formula; space group; theory; remark; result
Mn4N3; Cmmm; r²SCAN; -; V/N 10.1 Å3/atom
HfPdBi2Se6; P-3m1; r²SCAN+rVV10; -; E_f -0.66 eV atom⁻¹
V2Mg4CuO10; C2/m; HSE; the magnetic order is undecided; "largest atom-resolved magnetic moment 0.72 Bohr magnetons; μ_0M_s 0.03 T; energy advantage of parallel spin alignment over the best alternative arrangement 8 meV per magnetic atom"
NbGaCoS4; P21/m; r²SCAN+rVV10; -; "largest atom-resolved magnetic moment 2.05 Bohr magnetons; μ_0M_s 0.00 T; unsigned degree of spin polarisation at EF 0.00 %; energy advantage of parallel spin alignment over the best alternative arrangement -88 meV per magnetic atom"
IrMgPb2O6; C2/m; r²SCAN; -; "modulus of rigidity 56 GPa; Young's modulus of elasticity 147 GPa"
FeSbO3; Cmc21; r²SCAN+U; -; calculated E_gap 2.30 eV
Cu3Zn3In; P-3m1; r²SCAN; -; "density ρ 8.36 g/cm³; energy above the convex hull of competing phases 31 meV/atom; atomisation energy per atom 2.72 eV atom⁻¹; D(EF) 0.23 per eV per atom"
AlGaMnTe4; P-1; HSE; -; calculated smallest direct gap 1.06 eV
AlTi2Ho; R-3m; r²SCAN; 4f levels left out; calculated E_gap 0.00 eV
HgTeS3; Cc; r²SCAN; -; net magnetic moment μ 0.00 μB/atom
YTa3N6; Ia-3; r²SCAN; -; V/N 12.4 Å3/atom
ZrSc4N2; I4/mmm; r²SCAN; -; E_f -1.20 eV atom⁻¹